Simulation summary

With HSE06, we obtain for carbon substituting for nitrogen (C$_{\mathrm{N}}$) (next to 2 Ga and 4 Sc) in GaInN$_{4}$Sc$_{2}$ (space group Pmmm) (1 out of 16) a theoretical largest E$_{g}$ near the Fermi energy of 1.105 eV and a theoretical HOMO-LUMO gap of 0.000 eV.

With MACE-MPA-0 (machine-learned potential), we obtain for a neutral magnesium antisite on the rhodium site (Mg$_{\mathrm{Rh}}$) in BMgPdRh$_{2}$ (space group P4/mmm) (30-atom supercell, referenced to the pure elements) a defect formation energy of 0.16 eV.

Calculations on a (11$\bar{2}$0)-oriented surface of CN$_{3}$Nb$_{2}$Ta$_{2}$ (space group P$\bar{3}$m1) (film 4.6 angstroms in thickness) with r²SCAN yield an average nearest-neighbor distance ⟨d$_{NN}$⟩ of 2.094 Å, an extent of the slab's atomic coordinates along the surface normal of 3.181 Å and a closest atom–atom distance of 2.049 Å.

Calculations on C$_{2}$Cr$_{3}$Mo (space group Fmm2) with MN15-L yield a near-Fermi-level density of states (DOS, window half-width ≈ 0.4 eV) of 0.760 states/eV per atom.

With N12, we obtain for a neutral F interstitial in InGa5Al2As8 (space group R3m) (48-atom cell) a theoretical largest E$_{g}$ near the Fermi energy of 0.252 eV and a theoretical HOMO-LUMO gap of 0.000 eV.

With PBEsol, we obtain for a neutral yttrium self-interstitial (Y$_{\mathrm{i}}$) in Pd$_{5}$TeY (space group P4/mmm) (28-site supercell) a near-Fermi-level density of states (DOS, window half-width ≈ 0.4 eV) of 0.372 states/eV per atom.

With r²SCAN, we obtain for a (0 0 1)-oriented surface of ScTi$_{3}$ (space group Cmcm) (film 4.7 angstroms in thickness) an average nearest-neighbor distance ⟨d$_{NN}$⟩ of 2.630 Å, an extent of the slab's atomic coordinates along the surface normal of 2.855 Å and a closest atom–atom distance of 2.474 Å.

Calculations on CuLaZr (space group Cmcm) with r²SCAN yield a near-Fermi-level density of states (DOS, window half-width ≈ 0.2 eV) of 0.939 states/eV per atom.

With HSE06, we obtain for mercury substituting for aluminum (Hg$_{\mathrm{Al}}$) in AlAs$_{3}$Ga$_{3}$P (space group Pc) (1 out of 4) a theoretical HOMO-LUMO gap of 0.000 eV.

Calculations on silicon substituting for germanium (Si$_{\mathrm{Ge}}$) in alpha-GeSe (space group Pnma) (1 out of 16) with SCAN+rVV10 (remark: doubtful: it includes the strain energy of another functional's geometry) yield an energy of substitution of 0.49 eV.

Calculations on a (100)-oriented film of GeK$_{2}$MgSe$_{4}$ (approximately 12 Å thick, indexed in the unit cell of the ordered structure) with r²SCAN yield an ionisation energy of 6.04 eV.

Calculations on a (10-10) film of Na3Sr3Sb2Bi (about 14 Å thick (on the ordered crystal's own axes), with Eu for the outermost Sr) with PBEsol yield a largest atomic spin magnetic moment of 6.918 Bohr magnetons.

With HSE06, we obtain for CaCl$_{6}$GeNa$_{2}$ (space group R3) a theoretical largest E$_{g}$ near the Fermi energy of 5.048 eV and a theoretical HOMO-LUMO gap of 5.048 eV.

With r²SCAN, we obtain for a (1 0 0)-oriented surface of CHf$_{3}$N$_{2}$Nb (space group Imm2) (film 11.1 angstroms in thickness) an average nearest-neighbor distance ⟨d$_{NN}$⟩ of 2.180 Å, an extent of the slab's atomic coordinates along the surface normal of 9.306 Å and a closest atom–atom distance of 2.070 Å.

With LDA, we obtain for Rh$_{8}$W (space group I4/mmm) a theoretical energy band gap of 0.00 eV.

Calculations on Sb substituting for Ge (site 1 of 3) in Ge3Si (space group Pmma) (1 in 24) with r²SCAN yield a cell length a of 3.974 Å, a unit-cell edge length b of 4.000 Å, a length of lattice vector c of 11.28 Å, a mean distance between the dopant and its 4 nearest neighbours of 2.629 Å and a relative change in volume per atom of 1.635 %.

With r2SCAN+D3(BJ)-ATM, we obtain for a neutral silicon antisite on the palladium site (Si$_{\mathrm{Pd}}$) in HfPdSi (space group Pnma) (24-site supercell) a theoretical HOMO-LUMO gap of 0.000 eV.

With PBEsol, we obtain for a (1 1 0)-oriented surface of AlCrFe$_{2}$ (space group P4/mmm) (film 5.9 angstroms in thickness) (remark: doubtful) an average nearest-neighbor distance ⟨d$_{NN}$⟩ of 2.358 Å, an extent of the slab's atomic coordinates along the surface normal of 4.393 Å and a closest atom–atom distance of 2.281 Å.

With GAM, we obtain for KLiRhF6 (space group P312) a total magnetic moment per atom of 0.11 μB per atom.

With vdW-DF-cx, we obtain for a (0 1 0)-oriented surface of Ag$_{4}$Al$_{3}$ (space group Cm) (film 7.4 angstroms in thickness) (remark: doubtful: it includes the strain energy of another functional's geometry) a surface energy γ of 1.30 J/m^2.

With optPBE-vdW, we obtain for BaCa$_{2}$Mg (space group P4mm) a theoretical energy band gap of 0.00 eV.

With TASK, we obtain for arsenic substituting for selenium (As$_{\mathrm{Se}}$) (next to 1 Be) in BeMgSe$_{2}$ (space group Cm) (1 out of 24) a total magnetic moment per cell of 0.990 Bohr magnetons and a largest atomic spin magnetic moment of 0.367 Bohr magnetons.

Calculations on a (1 0 0)-oriented surface of Mg$_{2}$SiSnSr (space group I4mm) (film 9.2 angstroms in thickness) with r²SCAN yield a near-Fermi-level density of states (DOS, window half-width ≈ 0.2 eV) of 0.381 states/eV per atom.

Calculations on Mg$_{3}$Rh$_{4}$W (space group I4/mmm) with HSE06 yield a near-Fermi-level density of states (DOS, window half-width ≈ 0.2 eV) of 0.185 states/eV per atom.